DFT results

formula & space group & case & theory & remark & result \\
\hline
Ti2Pt2GeSi & R3m & +1% (11-20) biaxial strain & PBEsol & - & strain normal to the (11-20) plane -0.870 % \\
LiNbO3-type InFeO3 & - & biaxially strained by +2% in the (11-20) plane, cell otherwise fixed & PBEsol & not the ground state & density of states within about 0.2 eV of the Fermi level 0.805 states/eV per atom; spin polarisation near the Fermi level -55.64 %; largest spin moment on one atom 3.126 μB \\
CdHg2ZnS4 & Amm2 & +4.5% (100) biaxial strain & PBEsol & - & calculated band gap 0.00 eV \\
CuIn2Al3O8 & Cm & +1.6% (001) biaxial strain & LDA & - & largest spin moment on one atom 0.001 μB \\